According to r²SCAN, pseudocubic In2CdSe4 has a density of 5.323 g/cm³, a mean distance to the nearest neighbour of 2.618 Å, a lattice constant a of 5.835 Å, a lattice constant c of 6.029 Å and a mean distance from the In site to its 4 nearest neighbours of 2.612 Å. In experiments on it, the density is 5.54 g/cm³ (tetragonal pseudocubic) and a = 5.823 Å (298 K, a = c).
According to r²SCAN, Ta2W2Nb (I4mm) has a density of 16.04 g/cm³, a mean distance to the nearest neighbour of 2.780 Å, a lattice constant a of 3.238 Å, a lattice constant c of 16.24 Å and a mean distance from the Nb site to its 8 nearest neighbours of 2.824 Å.